First-principles data

compound; space group; functional; V/N [A^3/atom]
1T-CrSe2; -; optB86b-vdW; 19.9
rhombohedral Ba9O24Si6Y2; R-3, rhombohedral; r2SCAN+rVV10; 15.5